transition-state theory on ωB97M-V//r2SCAN+rVV10 gives the reaction O-H* + Ru(EtCp)2 → O-Ru(EtCp)* + EtCpH (Ru(EtCp)2 = bis(ethylcyclopentadienyl)ruthenium) at a full inhibitor layer of trimethoxy(propyl)silane (bound by Si(nPr)(OMe)3 + H* → SiC5H13O2* + CH4O; 2.5 per nm²), less one molecule per cell, on amorphous HfO2 with 6.7 OH per nm² (1.19 nm² cell, gas at 10 Pa) (remark: not checked against measurements; a surface atom is drawn up, over an unknown barrier; an unconfirmed saddle; one patch of a glass that a learned potential made; the separated products may be too high; with estimated vibrations) a log10(net TOF / s⁻¹) at 150 °C, without competing reactions of -35.1, a log10(net TOF / s⁻¹) at 250 °C, without competing reactions of -27.9 and a log10(net TOF / s⁻¹) at 350 °C, without competing reactions of -23.4.
transition-state theory on optB88-vdW//r2SCAN+rVV10 gives the reaction MoO2Cl2 → MoO2Cl* + Cl* at a full inhibitor layer of ethanol (bound by EtOH → C2H5O* + ½ H2; 4.7 per nm²) on bare (111) face of copper (1.48 nm² cell, gas at 10 Pa) (remark: not checked against measurements; the product can fall back, so it assumes a further step that takes 1 s; with estimated vibrations) a log10(net TOF / s⁻¹) at 250 °C, without competing reactions of 2.0, a log10(net TOF / s⁻¹) at 400 °C, without competing reactions of -0.3 and a log10(net TOF / s⁻¹) at 550 °C, without competing reactions of -2.5.
transition-state theory on HSE06-D3(BJ)//r2SCAN+rVV10 gives the reaction C4H12NSi* + NH3 → C4H14N2Si + H* at a full inhibitor layer of bis(dimethylamino)dimethylsilane (bound by SiMe2(NMe2)2 + H* → SiC4H12N* + C2H7N; 2.1 per nm²) on a-SiO$_{2}$ with a surface OH coverage of 4.1 per nm² (1.45 nm² cell, gas at 10 Pa) (remark: r2SCAN+rVV10 missed its lab check on layers' densities and losses; one patch of a glass that a learned potential made; the loss may only thin the layer; the slab has a lower form) a log10(net TOF / s⁻¹) at 150 °C, without competing reactions of -10.6, a log10(net TOF / s⁻¹) at 250 °C, without competing reactions of -8.5, a log10(net TOF / s⁻¹) at 350 °C, without competing reactions of -7.1 and a log10(net TOF / s⁻¹) at 450 °C, without competing reactions of -6.1.
transition-state theory on optB88-vdW//r2SCAN+rVV10 gives the reaction [C5H14NSi]* + HfCl4 → Cl* + [C5H14NSi]HfCl3* at a full inhibitor layer of (dimethylamino)trimethylsilane (bound by SiMe3(NMe2) → SiC5H14N* + ½ H2; 2.0 per nm²) on bare (110) face of tungsten (1.48 nm² cell, gas at 10 Pa) (remark: not checked against measurements; from a constrained structure, not a true saddle; the top may be a constrained point on the way into the layer; with estimated vibrations) a log10(net TOF / s⁻¹) at 150 °C, without competing reactions of -6.1, a log10(net TOF / s⁻¹) at 250 °C, without competing reactions of -5.1 and a log10(net TOF / s⁻¹) at 350 °C, without competing reactions of -4.4.
transition-state theory on optB88-vdW//r2SCAN+rVV10 predicts that the reaction Ru(dmbd)(CO)3 → Ru(CO)3* + dmbd* (Ru(dmbd)(CO)3 = tricarbonyl(2,3-dimethylbutadiene)ruthenium) at a full inhibitor layer of butylphosphonic acid (bound by BuPO3H2 → PC4H10O3* + ½ H2; 5.6 per nm²) on bare TiN(100) surface (1.78 nm² cell, gas at 10 Pa) (remark: not checked against measurements; a structure isn't fully relaxed; a surface atom is drawn up, over an unknown barrier; from a constrained structure, not a true saddle; its electronic state is in doubt; the final products' energy is unknown; the inhibitors move aside, over an unknown barrier; with estimated vibrations) has a log10(net TOF / s⁻¹) at 150 °C, without competing reactions of -111.1, a log10(net TOF / s⁻¹) at 250 °C, without competing reactions of -90.5 and a log10(net TOF / s⁻¹) at 350 °C, without competing reactions of -76.5.
transition-state theory on HSE06-D3(BJ)//r2SCAN+rVV10 gives the reaction [C2H3O2]* + Ru(tmm)(CO)3 → [C2H3O2]Ru(tmm)(CO)2* + CO (Ru(tmm)(CO)3 = tricarbonyl(trimethylenemethane)ruthenium) at a full inhibitor layer of acetic acid (bound by AcOH + OH* → C2H3O2* + H2O; 5.4 per nm²) on a-Al$_{2}$O$_{3}$ with a surface OH coverage of 7.2 per nm² (1.11 nm² cell, gas at 10 Pa) (remark: not checked against measurements; an unconfirmed saddle; one patch of a glass that a learned potential made; the reference layer relaxed to a lower form; the slab has a lower form; with estimated vibrations) a log10(net TOF / s⁻¹) at 150 °C, without competing reactions of -17.0, a log10(net TOF / s⁻¹) at 250 °C, without competing reactions of -14.1 and a log10(net TOF / s⁻¹) at 350 °C, without competing reactions of -12.1.
transition-state theory on rev-vdW-DF2//r2SCAN+rVV10 gives the reaction Ru(tmm)(CO)2* + H2 → Ru(tmm)(CO)(H2)* + CO on amorphous Si3N4 with 4.3 NH2 and 4.3 NH per nm², carrying the product of Ru(tmm)(CO)3 → Ru(tmm)(CO)2* + CO (1.16 nm² cell, gas at 10 Pa) (remark: not checked against measurements; a lower path may exist; its edge-sharing tetrahedra may be unusually reactive; one patch of a glass that a learned potential made; the slab has a lower form; with estimated vibrations) a log10(net TOF / s⁻¹) at 150 °C, without competing reactions of -18.0, a log10(net TOF / s⁻¹) at 250 °C, without competing reactions of -13.8, a log10(net TOF / s⁻¹) at 350 °C, without competing reactions of -10.9 and a log10(net TOF / s⁻¹) at 450 °C, without competing reactions of -8.9.
transition-state theory on r2SCAN+rVV10 gives the reaction Ru(tmm)(CO)3 → Ru(tmm)(CO)2* + CO* (Ru(tmm)(CO)3 = tricarbonyl(trimethylenemethane)ruthenium) at a full inhibitor layer of butanethiol (bound by BuSH → C4H9S* + ½ H2; 5.9 per nm²) on bare (110) face of molybdenum (1.54 nm² cell, gas at 10 Pa) (remark: not checked against measurements; from a constrained structure, not a true saddle; the final products' energy is unknown; the inhibitors move aside, over an unknown barrier; with estimated vibrations) a log10(net TOF / s⁻¹) at 150 °C, without competing reactions of -35.4, a log10(net TOF / s⁻¹) at 250 °C, without competing reactions of -29.2 and a log10(net TOF / s⁻¹) at 350 °C, without competing reactions of -24.9.
transition-state theory on optB88-vdW//r2SCAN+rVV10 gives the reaction O-H* + Mo(cht)(CO)3 → O-Mo(CO)3(cht·H)* (Mo(cht)(CO)3 = tricarbonyl(cycloheptatriene)molybdenum) on amorphous TiO2 with 4.1 OH per nm² (1.46 nm² cell, gas at 10 Pa) (remark: r2SCAN+rVV10 missed its lab check on sticking probabilities; one patch of a glass that a learned potential made; the product can fall back, so it assumes a further step that takes 1 s) a log10(net TOF / s⁻¹) at 150 °C, without competing reactions of -3.6, a log10(net TOF / s⁻¹) at 250 °C, without competing reactions of -5.8, a log10(net TOF / s⁻¹) at 350 °C, without competing reactions of -7.4 and a log10(net TOF / s⁻¹) at 450 °C, without competing reactions of -8.4.
transition-state theory on HSE06-D3(BJ)//r2SCAN+rVV10 gives the reaction O-H* + Hf(NMe2)4 → O-Hf(NMe2)3* + HNMe2 (Hf(NMe2)4 = tetrakis(dimethylamido)hafnium) at a full inhibitor layer of butylphosphonic acid (bound by BuPO3H2 + OH* → PC4H10O3* + H2O; 4.5 per nm²), less one molecule per cell, on hydroxylated m-ZrO$_{2}$($\bar{1}$11) surface (4.5 bridging OH/nm²) (1.33 nm² cell, gas at 10 Pa) (remark: not checked against measurements; a higher saddle may lie on the way; an unconfirmed saddle; the reference layer relaxed to a lower form; the separated products may be too high; with estimated vibrations) a log10(net TOF / s⁻¹) at 150 °C, without competing reactions of -18.7, a log10(net TOF / s⁻¹) at 250 °C, without competing reactions of -16.7 and a log10(net TOF / s⁻¹) at 350 °C, without competing reactions of -15.3.
transition-state theory on rev-vdW-DF2//r2SCAN+rVV10 predicts that the reaction HfCp(NMe2)3 → Hf(C5H5)(NMe2)2* + NMe2* (HfCp(NMe2)3 = (cyclopentadienyl)tris(dimethylamido)hafnium) at a full inhibitor layer of methanesulfonic acid (bound by MeSO3H → CH3SO3* + ½ H2; 5.7 per nm²), less one molecule per cell, on bare (0001) face of ruthenium (1.57 nm² cell, gas at 10 Pa) (remark: not checked against measurements; a structure isn't fully relaxed; from a constrained structure, not a true saddle; the final products' energy is unknown; the inhibitors move aside, over an unknown barrier; with estimated vibrations) has a log10(net TOF / s⁻¹) at 150 °C, without competing reactions of -48.9, a log10(net TOF / s⁻¹) at 250 °C, without competing reactions of -40.9 and a log10(net TOF / s⁻¹) at 350 °C, without competing reactions of -35.4.
transition-state theory on r2SCAN+rVV10 gives the reaction MoOCl3* + H2 → MoHCl3(OH)* on N-MoOCl$_{3}$* on AlN(0001) (surface Al terminated by 75% NH$_{2}$ and 25% NH$_{3}$), formed by reaction of MoOCl$_{4}$ with N-H* and elimination of HCl (1.00 nm² cell, gas at 10 Pa) (remark: not checked against measurements; the polar slab has an unscreened field; the precursor's own reaction is doubtful; the product can fall back, so it assumes a further step that takes 1 s; the reference surface relaxed to a lower form; with estimated vibrations) a log10(net TOF / s⁻¹) at 150 °C, without competing reactions of -20.8, a log10(net TOF / s⁻¹) at 250 °C, without competing reactions of -17.8, a log10(net TOF / s⁻¹) at 350 °C, without competing reactions of -16.8 and a log10(net TOF / s⁻¹) at 450 °C, without competing reactions of -16.1.
transition-state theory on rev-vdW-DF2//r2SCAN+rVV10 gives the reaction butanal → C4H7O* + H* (by C-H scission) on amorphous WO3 with 4.1 OH per nm² (a model of tungsten's native oxide) (1.46 nm² cell, gas at 10 Pa) (remark: this method missed its lab check on sticking probabilities; a higher saddle may lie on the way; an unconfirmed saddle; its electronic state is in doubt; one patch of a glass that a learned potential made; the product can fall back, so it assumes a further step that takes 1 s; with estimated vibrations) a log10(net TOF / s⁻¹) at 150 °C, without competing reactions of -18.2, a log10(net TOF / s⁻¹) at 250 °C, without competing reactions of -15.1, a log10(net TOF / s⁻¹) at 350 °C, without competing reactions of -14.4 and a log10(net TOF / s⁻¹) at 450 °C, without competing reactions of -14.4.
transition-state theory on rev-vdW-DF2//r2SCAN+rVV10 predicts that the reaction Hf(NMe2)4 → C8H23HfN4* + H* (by C-H scission; Hf(NMe2)4 = tetrakis(dimethylamido)hafnium) at a full inhibitor layer of bis(dimethylamino)dimethylsilane (bound by SiMe2(NMe2)2 → SiC6H17N2* + ½ H2; 0.7 per nm²) on bare (0001) face of cobalt (1.47 nm² cell, gas at 10 Pa) (remark: not checked against measurements; assumes that the H is carried off; with estimated vibrations) has a log10(net TOF / s⁻¹) at 150 °C, without competing reactions of -3.9, a log10(net TOF / s⁻¹) at 250 °C, without competing reactions of -4.0 and a log10(net TOF / s⁻¹) at 350 °C, without competing reactions of -4.2.